DFT results

α-cristobalite SiO2(101) with 4.9 single silanols per nm², reaction Sn-O-H* + GaMe3 → Sn-O-GaMe2* + CH4 (next cycle's ligand exchange; following O-H* + SnCl4 → O-SnCl3* + HCl and then O-SnCl3* + H2O → O-SnCl2(OH)* + HCl and then O-SnCl2(OH)* + H2O → O-SnCl(OH)2* + HCl and then O-SnCl(OH)2* + H2O → O-Sn(OH)3* + HCl; the grafted Sn is bonded to one O and one OH of the surface), 1.63 nm² cell by r2SCAN+rVV10 (remark: the starting surface has a lower form) -> length of the newly formed Ga–O bond in the product 1.95 Å
m-HfO<sub>2</sub>(-111) surface with mixed hydroxylation, 2.3 bridging and 2.3 terminal OH per nm², reaction O-GaEt2* + H2O → O-GaEt(OH)* + C2H6 (co-reactant's ligand exchange; following O-H* + GaEt3 → O-GaEt2* + C2H6; the grafted Ga is bonded to one O and one OH of the surface), slab model with a 1.31 nm² lateral cell by r2SCAN+rVV10 -> Ga-O bond length of the newly formed bond in the product 1.91 Å, H-O bond length of the newly formed bond in the product 0.97 Å